r2SCAN+U run on chromium titanium oxide Cr₂TiO₅ in C2/c finished: mass density = 4.72 g cm⁻³, energy above the convex hull of competing phases = 55 meV/atom
DFT (PBEsol) run on palladium beryllium boride Pd₂BeB in Amm2 finished: mass density = 9.22 g cm⁻³, energy above the convex hull of competing phases = 106 meV/atom, density of states at the Fermi level = 0.28 per eV per atom
DFT (PBEsol) run on potassium indium bismuth antimonide K₂In₂BiSb in P4/nmm finished: mass density = 4.87 g cm⁻³, energy above the convex hull of competing phases = 32 meV/atom, density of states at the Fermi level = 0.29 per eV per atom
r2SCAN+U run on W₅SbO₁₈(NO₂) in C2 finished: mass density = 6.44 g cm⁻³
r2SCAN meta-GGA run on TaReB4 in P-6m2 finished: mass density = 11.76 g cm⁻³, energy above the convex hull of competing phases = 182 meV/atom, cohesive energy Ec = 7.13 eV per atom, density of states at the Fermi level = 0.19 per eV per atom
r2SCAN meta-GGA run on Ta2ZnGa5 in P-4m2 finished: mass density = 10.41 g cm⁻³, energy above the convex hull of competing phases = -5 meV/atom, cohesive energy Ec = 4.17 eV per atom, density of states at the Fermi level = 0.20 per eV per atom
r2SCAN meta-GGA run on Hf₂ZrB₂C₂ in R3m finished: mass density = 10.13 g cm⁻³, cohesive energy Ec = 7.61 eV per atom, density of states at the Fermi level = 0.146 per eV per atom
r2SCAN+rVV10 run on chalcopyrite CuBSe₂ finished: mass density = 5.76 g cm⁻³, energy above the convex hull of competing phases = 33 meV/atom, cohesive energy Ec = 4.14 eV per atom
r2SCAN+U run on GaCrF6 in Imma finished: mass density = 3.02 g cm⁻³, energy above the convex hull of competing phases = 18 meV/atom
r2SCAN+rVV10 run on InSnGeAs in Pmn21 finished: mass density = 5.58 g cm⁻³, energy above the convex hull of competing phases = 38 meV/atom, cohesive energy Ec = 3.45 eV per atom
r2SCAN meta-GGA run on Cd₃Te₂S in Cmc2₁ finished: mass density = 5.48 g cm⁻³, energy above the convex hull of competing phases = 16 meV/atom, cohesive energy Ec = 2.41 eV per atom
r2SCAN meta-GGA run on MgBeSiO(BO₃)₂ in R3 finished: mass density = 2.52 g cm⁻³, cohesive energy Ec = 6.32 eV per atom
r2SCAN meta-GGA run on Mg₃ZrNi₈Ga₃Ge in Pm3̄m finished: mass density = 7.36 g cm⁻³, energy above the convex hull of competing phases = 96 meV/atom, cohesive energy Ec = 4.11 eV per atom, density of states at the Fermi level = 0.50 per eV per atom
rev-vdW-DF2 run on hafnium dichloride in P6₃/mmc finished: mass density = 6.66 g cm⁻³, energy above the convex hull of competing phases = 3 meV/atom
r2SCAN+U run on Ta2V4O9 in P321 finished: mass density = 7.05 g cm⁻³, energy above the convex hull of competing phases = 23 meV/atom
r2SCAN meta-GGA run on gallium chromium selenide GaCr₅Se₈ in C2/m finished: mass density = 5.32 g cm⁻³, energy above the convex hull of competing phases = 69 meV/atom, cohesive energy Ec = 3.63 eV per atom